First-principles data

A-lanthanum(III) oxide, Al-Ge pair (Al_La–Ge_La), charge -3, at a 4-fold site of O, C1 symmetry, local vibrational mode: the 3rd highest of 4
functional: PBEsol at r2SCAN's lattice
remark: its lab check passed, but had no case like this
mode frequency (harmonic): 636 1/cm

4H-carborundum (space group P6₃mc), F substituting for C neighboring vanadium substituting for Si, 4H polytype, charge +1, spin 3/2, on the hexagonal site of C and the quasi-cubic site of Si, about C1 symmetry, nucleus: Si with 4 C at 1.86 to 1.89 Å, 3.12 Å from the atom with the most spin
functional: HSE06
remark: this charge is never the stable one; a state with opposed spins is lower; the ground state is unsure; the isotropic part lacks core polarization
Fermi-contact hyperfine coupling a for silicon-29: -12.1 MHz
²⁹Si anisotropic HFCC A_aniso (A∥ = A_iso + 2A_aniso): -0.61 MHz